Computed values

| compound | symmetry | case | observed | method | remark | CBM effective mass [m_0] |
|---|---|---|---|---|---|---|
| Mo2SSeTe2 | Cm | - | - | rVV10 | doubtful: the k-points may have missed a band edge, or a crossing of bands | 0.72 |
| Zr3PtS8 | R-3m | -2% biaxial strain in the (11-20) plane | - | DFT-PBE | doubtful | 0.44 |
| Li$_{5}$PS$_{4}$Cl$_{2}$ | Amm2 | under biaxial strain of +1% in the (001) plane | - | DFT-r2SCAN | - | 1.20 |
| Ba$_{3}$Al$_{2}$TiO$_{8}$ | Cm | - | - | DFT-PBEsol | doubtful | 3.68 |
| SiO2 | P6222 | -1.2% biaxial strain in the (0001) plane | SiO2 (amorphous): electron mass = 0.5 m_e (film, tunnelling effective mass, thermally grown thin oxide, Fowler-Nordheim tunnelling) | DFT-PBEsol | - | 0.52 |
| ZrSiO$_{4}$ | C2 | - | - | PBE+U | doubtful | 4.96 |
| Sc2InAlN4 | C2/m | +1.5% shear strain between [100] and [010] | - | DFT-PBE | doubtful | 0.64 |
| GeTiO$_{3}$ | Amm2 | - | - | DFT-r2SCAN | doubtful | 1.21 |
| Zn$_{2}$SnGeO$_{6}$ | R3 | - | - | DFT-PBE | - | 0.19 |
| RbAu$_{3}$S$_{2}$ | C2/m | - | - | RPBE | - | 0.37 |
| PbAl2HfO6 | P4/mmm | at 4 GPa | - | DFT-r2SCAN | - | 0.56 |
| Li$_{2}$SnWO$_{6}$ | R3 | - | - | DFT-PBEsol | - | 0.76 |